- Pb2HgS2I2 in C2/m, (0 1 0) surface plane, 11.1 Å thick: PBEsol calculated Eg^dir 2.121 eV
- CaMgGe in P4/nmm, (0 0 1) surface plane, 14.6 Å thick: r²SCAN+rVV10 calculated Eg^dir 0.380 eV
- GaNbO4 in I41md, (1 1 0) surface plane, 7.0 Å thick: PBEsol calculated Eg^dir 3.024 eV
- K3In2Br5 in I4/mmm, (1 1 0) surface plane, 13.0 Å thick: HSEsol calculated Eg^dir 3.175 eV
- Cu2CdSiS3Se in Cm, (0 1 0) surface plane, 11.6 Å thick: HISS calculated Eg^dir 2.957 eV
- HgZn4SeTe4 in R3m, (11-20) surface plane, 6.4 Å thick: HSE06 calculated Eg^dir 2.275 eV
- CaBi2O6 in P-31m, (11-20) surface plane, 8.3 Å thick: HSE06 calculated Eg^dir 2.333 eV
- KLuO2 in P63/mmc, (11-20) surface plane, 5.0 Å thick: HSE06 calculated Eg^dir 2.623 eV
- Tl2ZnSiTe4 in I-42m, (1 0 0) surface plane, 12.5 Å thick: HSE06 calculated Eg^dir 1.228 eV
- CdHg4SSe4 in Imm2, (0 1 0) surface plane, 8.6 Å thick: optB88-vdW calculated Eg^dir 0.893 eV
- CaCu2GeSe4 in I-42m, (100) surface, 9.1 Å film: HSE06 calculated Eg^dir 1.860 eV
- IrPTe in Pmn21: HSE06 calculated Eg^dir 1.868 eV, directional harmonic mean hole mass ⟨1/mh*⟩⁻¹ 0.264 m_0
- MgZrTiO5 in C2/m: HSE06 calculated Eg^dir 4.687 eV
- AgAuAl2O4 in P-6m2, (11-20) surface plane, 5.8 Å thick: vdW-DF-C09 calculated Eg^dir 0.728 eV
- SbSe2 in C2/m: HSE12s calculated Eg^dir 1.419 eV
- MgHgS2 in Pna21, (010) surface, 8.1 Å film: HSE06 calculated Eg^dir 2.987 eV